First-principles data

Formula  Symmetry  System  Theory  Remark  Result
diffusion of the pair of substitutional Cl and a vacancy on Si sites along the Σ11 (113)[1-10] symmetric tilt grain boundary in fluorite CoSi2  -  -  r²SCAN  not checked against measurements  defect segregation energy, E_seg, from the CoSi2 bulk to the boundary (negative for attraction) -2.31 eV
chlorine-passivated (2×1) reconstruction of the germanium (001) surface, outside the reaction site  -  reaction I* + H* → HI(g) (recombinative desorption) at the two atoms of one dimer (Ge-I and Ge-H), 2.56 nm² supercell  rev-vdW-DF2//r²SCAN+rVV10  r2SCAN+rVV10 missed its lab check on barriers; the saddle covers only part of the step  E_act 1.19 eV; ΔE‡_rev (adsorbed products) 0.26 eV; energetic span of the reaction path, desorption included (largest rise from any state to a later one) 1.83 eV
an In vacancy near the interface of HfO2 on In-terminated InAs(001)  -  6.7 Å into the InAs from interface 2, the lower cation-terminated (001) face of InAs against HfO2, at a site bonded to 4 As  HSE  one site in one model; a metastable level; a broken-symmetry spin state; this method missed its lab check  trap energy ET − EV for the -1/-2 transition, with respect to the InAs valence band 0.21 eV; Ec − E(-1/-2), InAs 0.03 eV; thermodynamic transition level ε(-1/-2) relative to the valence band maximum of amorphous HfO2 2.29 eV; E_CBM(a-HfO2) − ε(-1/-2) 3.26 eV
bare Pt(111)  -  ordered monolayer of the sulfonic acid C10H5F17O3S (R-SO3H → RSO3* + ½ H2, R = 1H,1H,2H,2H-perfluorodecyl), 3.75 molecules per nm², 1 per cell  rev-vdW-DF2  includes a rearrangement of the surface  number of gauche dihedrals in the tail chains 0 per cell; mean count of surface attachment bonds 3 per molecule; mean d(O_mol–Pt_surf) 2.31 Å
bare monoclinic ZrO2(001)  -  etch step *Zr + *OH + HCl(g) → *Zr-Cl + H2O(g) (HCl turning OH into H2O; once the site has reacted with 1 HCl), 1.07 nm² cell  transition-state theory on rev-vdW-DF2//r²SCAN+rVV10  not checked against measurements; a lower path may exist; the reference surface relaxed to a lower form; the surface is metastable, as it has a lower form; this method's largest rise lies between other states  log10 of the rate constant in s⁻¹ for reaction from the adsorbed state at 25 °C 6.9; log10 of the rate constant in s⁻¹ for reaction from the adsorbed state at 250 °C 9.0; log10 of the rate constant in s⁻¹ for reaction from the adsorbed state at 600 °C 10.1
(10-10)-oriented AlN whose outermost Al atoms each carry one NH2 and whose outermost N atoms each carry one H  -  surface N atom (bonded to 2 H, and to W of the adsorbate; 2.7 Å above the adsorbate-free surface's top heavy atom) beside reacted WF6 (split into F5H2NW (with NH2 from the slab, on N) and F (on Al)), 1.08 nm⁻² coverage  r²SCAN ΔSCF on r²SCAN+rVV10 geometries  its lab check passed, but had no case like this; other products may be lower; less sure, as electrons probably drifted into a level that the hole pulls down  N 1s binding energy (referenced to the vacuum level of the adsorbate-free surface, calibrated to one measured line) 402.89 eV; N 1s relative binding energy (substrate line set to zero) 2.02 eV; final-state term of ΔEB(N 1s) relative to the substrate peak 0.71 eV
wurtzite GaN  P63mc  In on Ga's site next to Mg on Ga's site, charge -1, atom: N with 2 Ga at 1.89 Å, 1 Mg at 2.02 Å and 1 In at 2.08 Å, 2.0 Å from the defect  r²SCAN ΔSCF  such values missed their lab check  ΔEB(N 1s) relative to the perfect crystal -1.19 eV; initial-state component of the nitrogen 1s XPS chemical shift, referenced to the defect-free host -1.25 eV; screening contribution to the N 1s binding-energy shift with respect to the pristine crystal 0.06 eV
lone W atom on unsupported monolayer 1H-MoS2 with one S vacancy on the upper face, under 6% in-plane biaxial tension  -  -  HSE06+rVV10 on r²SCAN+rVV10 geometries  the same calculation in r2SCAN+rVV10 missed its lab check  saddle-point energy for permeation through the sheet, relative to an adatom on the pristine sheet 0.58 eV
diamond cubic silicon  Fd-3m  Au-Te pair (Au_Si–Te_Si), charge 0, spin 1/2, about Cs symmetry, nucleus: Si with 3 Si at 2.32 Å and 1 Au at 2.35 Å, 2.35 Å from the atom with the most spin  r²SCAN on HSE06 geometries  -  Voronoi spin population of the atom 0.008 electrons
the reactant complex of the gas-phase protolysis MoOCl4 + CH3CH2OH → MoO(CH3CH2O)Cl3 + HCl  -  singlet  ωB97X-D3(BJ)  -  relative entropy at 298 K and 1 bar (vs. separated reactants) -153.8 J/(mol K); Σq_Hirshfeld (atoms of reactant 1) -0.14 e
amorphous oxide with a metal composition of In:Ga:Zn = 1:2:1  -  O atom (bonded to 1 In and 2 Ga; 3.02 Å from the defect) at interstitial H (charge -1; as H on metal; nearest metals Ga at 1.6 Å, In at 2.1 Å, Zn at 2.9 Å, Zn at 3.4 Å and Zn at 3.4 Å)  HSE06 on r²SCAN geometries  such values missed their lab check; a learned potential made the glass; usually not the lowest form at this charge; includes a lasting rearrangement of the glass  ¹⁷O quadrupole coupling C_Q (eQV_zz/h) 3.68 MHz
Cu interstitial within a freestanding 1T-PtSe2 monolayer  -  -  HSE  the same atoms are lower as another defect; not checked against measurements  binding energy of the free neutral atom to the sheet (positive if bound) 0.94 eV